amorphous In-Ga-Zn oxide (In:Ga:Zn = 1:1:2), O atom (bonded to 1 In and 3 Zn; 2.99 Å from the defect) at an O vacancy (charge +2; the missing O was bonded to 1 In and 3 Zn; nearest metals Zn at 2.0 Å, Zn at 2.0 Å, Zn at 2.3 Å, In at 2.4 Å and In at 3.3 Å) by r2SCAN (remark: such values missed their lab check; a learned potential made the glass; includes a lasting rearrangement of the glass; the sign means little, as η is near 1) → quadrupole coupling C_Q of ¹⁷O -2.28 MHz, field-gradient asymmetry η 0.97
InGaZnO4 in the amorphous phase, O atom (bonded to 4 Zn; 2.74 Å from the defect) at interstitial H (charge -1; as H on metal; nearest metals Zn at 1.6 Å, Zn at 1.7 Å, Zn at 3.0 Å, Ga at 3.1 Å and Zn at 3.2 Å) by LAK on r2SCAN geometries (remark: such values missed their lab check; a learned potential made the glass; usually not the lowest form at this charge) → quadrupole coupling C_Q of ¹⁷O -1.88 MHz
amorphous In-Ga-Zn-O (In:Ga:Zn = 3:1:2), O atom (bonded to 3 In and 1 Zn; 3.57 Å from the defect) at interstitial H (charge -1; as H on metal; nearest metals In at 1.8 Å, Ga at 2.2 Å, Zn at 2.3 Å, In at 3.1 Å and In at 3.3 Å) by HSE06 on r2SCAN geometries (remark: such values missed their lab check; a learned potential made the glass; usually not the lowest form at this charge) → quadrupole coupling C_Q of ¹⁷O 4.04 MHz
amorphous In-Ga-Zn-O (In:Ga:Zn = 4:1:1), O atom (bonded to 3 In and 1 Zn; 3.98 Å from the defect) at an O vacancy (charge +2; the missing O was bonded to 3 In and 1 Ga; nearest metals In at 2.2 Å, In at 2.3 Å, In at 2.4 Å, Ga at 2.4 Å and In at 3.1 Å) by r2SCAN (remark: such values missed their lab check; a learned potential made the glass) → quadrupole coupling C_Q of ¹⁷O 1.33 MHz, field-gradient asymmetry η 0.54
amorphous indium-gallium oxide (3:1 In:Ga), O atom (bonded to 2 In and 1 Ga; 3.28 Å from the defect) at an O vacancy (charge +2; the missing O was bonded to 1 In and 2 Ga; nearest metals Ga at 2.1 Å, In at 2.3 Å, Ga at 2.8 Å, In at 3.4 Å and Ga at 3.4 Å) by HSE06 on r2SCAN geometries (remark: such values missed their lab check; a learned potential made the glass; includes a lasting rearrangement of the glass) → quadrupole coupling C_Q of ¹⁷O 6.05 MHz
amorphous Ga-Zn oxide (Ga:Zn = 1:5), O atom (bonded to 1 Ga and 2 Zn; 2.60 Å from the defect) at an O vacancy holding two H (charge +2; as one H on metal and a hydroxyl; the missing O was bonded to 4 Zn; nearest metals Zn at 2.1 Å, Zn at 2.2 Å, Zn at 2.3 Å, Zn at 2.8 Å and Zn at 3.7 Å) by LAK on r2SCAN geometries (remark: such values missed their lab check; a learned potential made the glass) → quadrupole coupling C_Q of ¹⁷O 3.99 MHz
amorphous In-Ga-Zn-O (In:Ga:Zn = 5:1:3), O atom (bonded to 1 In and 3 Zn; to 1 In and 2 Zn without the defect; 3.98 Å from the defect) at interstitial H (charge +1; as a hydroxyl; nearest metals Zn at 2.3 Å, In at 2.6 Å, In at 2.7 Å, In at 2.8 Å and In at 2.9 Å) by HSE06 on r2SCAN geometries (remark: such values missed their lab check; a learned potential made the glass) → quadrupole coupling C_Q of ¹⁷O -1.31 MHz
amorphous Ga-Zn oxide (Ga:Zn = 2:1), O atom (bonded to 2 Ga and 1 Zn at 1.84 to 1.90 Å), defect-free, quenched sample 2 by HSE06 on r2SCAN geometries (remark: such values missed their lab check; a learned potential made the glass) → quadrupole coupling C_Q of ¹⁷O 5.54 MHz
amorphous gallium-zinc oxide (1:1 Ga:Zn), O atom (bonded to 2 Ga and 1 Zn; 2.01 Å from the defect) at an O vacancy (charge +2; the missing O was bonded to 1 Ga and 3 Zn; nearest metals Ga at 2.1 Å, Zn at 2.2 Å, Zn at 2.2 Å, Zn at 2.2 Å and Ga at 3.0 Å) by r2SCAN (remark: such values missed their lab check; a learned potential made the glass; includes a lasting rearrangement of the glass) → quadrupole coupling C_Q of ¹⁷O 5.25 MHz, field-gradient asymmetry η 0.66
amorphous indium-gallium oxide (2:1 In:Ga), O atom (bonded to 2 In and 1 Ga; 3.06 Å from the defect) at an O vacancy holding one H (charge -1; as H on metal; the missing O was bonded to 2 In and 1 Ga; nearest metals In at 1.8 Å, In at 2.2 Å, Ga at 2.9 Å, Ga at 3.2 Å and Ga at 3.2 Å) by r2SCAN (remark: such values missed their lab check; a learned potential made the glass; it may ionize in a larger cell; metals trap two of the electrons, and in HSE06 such forms are almost never as stable as charge +1) → quadrupole coupling C_Q of ¹⁷O 6.10 MHz, field-gradient asymmetry η 0.34
amorphous gallium-zinc oxide (1:2 Ga:Zn), O atom (bonded to 4 Zn; to 1 Ga and 2 Zn without the defect; 3.77 Å from the defect) at an O vacancy holding one H (charge -1; as H on metal; the missing O was bonded to 2 Ga and 2 Zn; nearest metals Ga at 1.8 Å, Zn at 2.6 Å, Zn at 2.8 Å, Zn at 3.3 Å and Zn at 3.4 Å) by LAK on r2SCAN geometries (remark: such values missed their lab check; a learned potential made the glass; metals trap two of the electrons, and in HSE06 such forms are almost never as stable as charge +1; includes a lasting rearrangement of the glass) → quadrupole coupling C_Q of ¹⁷O 2.37 MHz
Ga2O3 in the amorphous phase, O atom (bonded to 3 Ga; 2.45 Å from the defect) at an O vacancy holding one H (charge -1; as H on metal; the missing O was bonded to 3 Ga; nearest metals Ga at 1.7 Å, Ga at 1.9 Å, Ga at 2.3 Å, Ga at 3.4 Å and Ga at 3.6 Å) by r2SCAN (remark: such values missed their lab check; a learned potential made the glass; metals trap two of the electrons, and in HSE06 such forms are almost never as stable as charge +1) → quadrupole coupling C_Q of ¹⁷O 5.97 MHz, field-gradient asymmetry η 0.36
amorphous In-Ga-Zn-O (In:Ga:Zn = 2:1:1), O atom (bonded to 3 In and 1 Ga; 2.60 Å from the defect) at an O vacancy holding two H (charge +2; as one H on metal and a hydroxyl; the missing O was bonded to 3 In and 1 Zn; nearest metals Zn at 1.8 Å, In at 2.1 Å, In at 2.4 Å, In at 2.4 Å and Ga at 3.8 Å) by r2SCAN (remark: such values missed their lab check; a learned potential made the glass) → quadrupole coupling C_Q of ¹⁷O 2.41 MHz, field-gradient asymmetry η 0.60
amorphous indium-zinc oxide (1:1 In:Zn), O atom (bonded to 2 In and 2 Zn at 1.99 to 2.24 Å), pristine structure from quench run 2 by HSE06 on r2SCAN geometries (remark: such values missed their lab check; a learned potential made the glass) → quadrupole coupling C_Q of ¹⁷O -1.66 MHz
amorphous indium-gallium oxide (1:5 In:Ga), O atom (bonded to 1 In and 2 Ga; 3.92 Å from the defect) at an O vacancy holding one H (charge +1; as H on metal; the missing O was bonded to 1 In and 3 Ga; nearest metals Ga at 2.0 Å, In at 2.3 Å, Ga at 2.4 Å, Ga at 2.9 Å and In at 3.6 Å) by HSE06 on r2SCAN geometries (remark: such values missed their lab check; a learned potential made the glass) → quadrupole coupling C_Q of ¹⁷O 6.63 MHz
amorphous indium-gallium oxide (1:1 In:Ga), O atom (bonded to 3 In; to 3 In and 1 Ga without the defect; 3.00 Å from the defect) at an O vacancy (charge +2; the missing O was bonded to 2 In and 1 Ga; nearest metals Ga at 2.5 Å, In at 2.5 Å, In at 2.6 Å, Ga at 2.7 Å and In at 3.4 Å) by LAK on r2SCAN geometries (remark: such values missed their lab check; a learned potential made the glass) → quadrupole coupling C_Q of ¹⁷O -2.73 MHz
amorphous gallium-zinc oxide (5:1 Ga:Zn), O atom (bonded to 3 Ga; 3.47 Å from the defect) at interstitial H (charge -1; as a hydroxyl; nearest metals Ga at 2.4 Å, Ga at 2.4 Å, Zn at 2.9 Å, Ga at 2.9 Å and Ga at 3.3 Å) by HSE06 on r2SCAN geometries (remark: such values missed their lab check; a learned potential made the glass; metals trap two of the electrons, and in HSE06 such forms are almost never as stable as charge +1) → quadrupole coupling C_Q of ¹⁷O 6.23 MHz
amorphous In-Ga-Zn oxide (In:Ga:Zn = 1:3:2), O atom (bonded to 2 Ga and 1 Zn; 3.56 Å from the defect) at an O vacancy holding one H (charge +1; as H on metal; the missing O was bonded to 1 In, 1 Ga and 2 Zn; nearest metals Ga at 1.8 Å, Zn at 1.9 Å, In at 2.4 Å, Zn at 2.6 Å and Ga at 3.6 Å) by LAK on r2SCAN geometries (remark: such values missed their lab check; a learned potential made the glass) → quadrupole coupling C_Q of ¹⁷O 5.38 MHz
amorphous In-Ga-Zn-O (In:Ga:Zn = 2:2:1), O atom (bonded to 1 In, 1 Ga and 1 Zn; 2.23 Å from the defect) at interstitial H (charge +1; as a hydroxyl; nearest metals Ga at 2.4 Å, In at 2.6 Å, In at 2.7 Å, In at 3.0 Å and Ga at 3.3 Å) by HSE06 on r2SCAN geometries (remark: such values missed their lab check; a learned potential made the glass; includes a lasting rearrangement of the glass) → quadrupole coupling C_Q of ¹⁷O 4.07 MHz
amorphous In-Ga-Zn-O (In:Ga:Zn = 3:1:1), O atom (bonded to 2 In and 1 Zn; 2.14 Å from the defect) at interstitial H (charge +1; as a hydroxyl; nearest metals Ga at 2.5 Å, Zn at 2.6 Å, In at 2.7 Å, In at 2.9 Å and In at 3.1 Å) by LAK on r2SCAN geometries (remark: such values missed their lab check; a learned potential made the glass) → quadrupole coupling C_Q of ¹⁷O 2.74 MHz
In2O3 in the amorphous phase, O atom (bonded to 3 In; to 4 In without the defect; 1.48 Å from the defect) at an O vacancy (charge +2; the missing O was bonded to 4 In; nearest metals In at 2.2 Å, In at 2.3 Å, In at 2.3 Å, In at 2.7 Å and In at 3.6 Å) by r2SCAN (remark: such values missed their lab check; a learned potential made the glass; includes a lasting rearrangement of the glass) → quadrupole coupling C_Q of ¹⁷O 3.33 MHz, field-gradient asymmetry η 0.03
amorphous In-Ga-Zn oxide (In:Ga:Zn = 2:1:2), O atom (bonded to 2 In and 1 Ga; to 2 In, 1 Ga and 1 Zn without the defect; 2.97 Å from the defect) at interstitial H (charge -1; as H on metal; nearest metals Ga at 1.7 Å, In at 1.9 Å, In at 3.0 Å, Ga at 3.0 Å and In at 3.2 Å) by LAK on r2SCAN geometries (remark: such values missed their lab check; a learned potential made the glass; usually not the lowest form at this charge) → quadrupole coupling C_Q of ¹⁷O 2.32 MHz
amorphous indium-zinc oxide (2:1 In:Zn), O atom (bonded to 3 In; to 4 In without the defect; 1.77 Å from the defect) at interstitial H (charge +1; as a hydroxyl; nearest metals In at 2.4 Å, In at 2.7 Å, In at 2.8 Å, In at 2.9 Å and In at 3.3 Å) by r2SCAN (remark: such values missed their lab check; a learned potential made the glass) → quadrupole coupling C_Q of ¹⁷O 2.94 MHz, field-gradient asymmetry η 0.80
amorphous In-Ga-Zn-O (In:Ga:Zn = 1:2:1), O atom (bonded to 3 In; to 3 In and 1 Ga without the defect; 3.99 Å from the defect) at an O vacancy holding one H (charge +1; as H on metal; the missing O was bonded to 3 In and 1 Ga; nearest metals In at 1.9 Å, In at 2.5 Å, In at 2.6 Å, Ga at 2.7 Å and Zn at 3.0 Å) by LAK on r2SCAN geometries (remark: such values missed their lab check; a learned potential made the glass; includes a lasting rearrangement of the glass) → quadrupole coupling C_Q of ¹⁷O 3.89 MHz